DFT results

[DFT-r2SCAN] MgPdAl (Pnma): permittivity at 633 nm (ε1) = -14, permittivity at 633 nm (ε2) = 15
[DFT-r2SCAN] PbY2O2 (I4/mmm): permittivity at 633 nm (ε1) = 0.37, permittivity at 633 nm (ε2) = 0.49
[DFT-r2SCAN] Y3Mg2RuIr2Zn (Amm2): permittivity at 633 nm (ε1) = -0.65, permittivity at 633 nm (ε2) = 25
[DFT-r2SCAN] Ag6AuZn2 (C2/m): permittivity at 633 nm (ε1) = -19, permittivity at 633 nm (ε2) = 5.6
[DFT-r2SCAN] La4MgAg (P4/mmm): permittivity at 633 nm (ε1) = -9.4, permittivity at 633 nm (ε2) = 21
[DFT-r2SCAN] Ru3PdGa4 (Pmmm): permittivity at 633 nm (ε1) = 3.5, permittivity at 633 nm (ε2) = 16
[r2SCAN+rVV10] Sb2Se (Cmm2): permittivity at 633 nm (ε1) = -3.4, permittivity at 633 nm (ε2) = 26
[DFT-r2SCAN] Sc2CoNiGa10 (P4/mmm): permittivity at 633 nm (ε1) = 4.6, permittivity at 633 nm (ε2) = 29
[DFT-r2SCAN] Pd5ZnAs (P4/mmm): permittivity at 633 nm (ε1) = -5.0, permittivity at 633 nm (ε2) = 24
[DFT-r2SCAN] YAgAuZn (F-43m): permittivity at 633 nm (ε1) = -11, permittivity at 633 nm (ε2) = 8.0
[DFT-r2SCAN] LaPd2Sn2 (C2/m): permittivity at 633 nm (ε1) = -2.3, permittivity at 633 nm (ε2) = 11
[DFT-r2SCAN] ScTiCu4ZnAl (P4/mmm): permittivity at 633 nm (ε1) = -1.1, permittivity at 633 nm (ε2) = 12
[DFT-r2SCAN] Ta8Mo (I4/mmm): permittivity at 633 nm (ε1) = -1.7, permittivity at 633 nm (ε2) = 11
[DFT-r2SCAN] NbGaGe (Cmcm): permittivity at 633 nm (ε1) = 17, permittivity at 633 nm (ε2) = 22
[DFT-r2SCAN] LaAu2Al4Ge (P4/nmm): permittivity at 633 nm (ε1) = 5.9, permittivity at 633 nm (ε2) = 17
[DFT-r2SCAN] La3Mg3Ir2In (P-62m): permittivity at 633 nm (ε1) = -3.9, permittivity at 633 nm (ε2) = 21
[r2SCAN+rVV10] AuMo6Se6 (C2/m): permittivity at 633 nm (ε1) = 20, permittivity at 633 nm (ε2) = 9.4
[r2SCAN+rVV10] Sr2NiRhGe2 (Ibam): permittivity at 633 nm (ε1) = -4.1, permittivity at 633 nm (ε2) = 11
[DFT-r2SCAN] RhSb2O6 (P4_2/mnm): permittivity at 633 nm (ε1) = 2.6, permittivity at 633 nm (ε2) = 3.1
[DFT-r2SCAN] Y4RuAl (C2/c): permittivity at 633 nm (ε1) = -1.0, permittivity at 633 nm (ε2) = 14
[DFT-r2SCAN] Pt6ZnSn (P4/mmm): permittivity at 633 nm (ε1) = 3.6, permittivity at 633 nm (ε2) = 41
[DFT-r2SCAN] Ta2FeNi (Amm2): permittivity at 633 nm (ε1) = 6.1, permittivity at 633 nm (ε2) = 27
[DFT-r2SCAN] Ta2Co (I4/mcm): permittivity at 633 nm (ε1) = -1.5, permittivity at 633 nm (ε2) = 28
[DFT-r2SCAN] Zr5S8 (R-3m): permittivity at 633 nm (ε1) = 1.4, permittivity at 633 nm (ε2) = 2.6
[DFT-r2SCAN] La5Sc2Mg (I4mm): permittivity at 633 nm (ε1) = -16, permittivity at 633 nm (ε2) = 23
[DFT-r2SCAN] SrY2Ni4Ga2 (C2/m): permittivity at 633 nm (ε1) = -2.4, permittivity at 633 nm (ε2) = 14
[DFT-r2SCAN] EuCuSb (P6_3/mmc): permittivity at 633 nm (ε1) = 20, permittivity at 633 nm (ε2) = 14
[DFT-r2SCAN] HfRhPdPt (Pmmm): permittivity at 633 nm (ε1) = 18, permittivity at 633 nm (ε2) = 23
[DFT-r2SCAN] Ba2Rh4InSn3 (P-4m2): permittivity at 633 nm (ε1) = -2.1, permittivity at 633 nm (ε2) = 17
[DFT-r2SCAN] Ti4Ga3 (P6/mmm): permittivity at 633 nm (ε1) = -2.7, permittivity at 633 nm (ε2) = 21
[DFT-r2SCAN] SrIrGe2 (Cmcm): permittivity at 633 nm (ε1) = -2.6, permittivity at 633 nm (ε2) = 14
[DFT-r2SCAN] PrNi2Bi2 (P4/nmm): permittivity at 633 nm (ε1) = -1.3, permittivity at 633 nm (ε2) = 19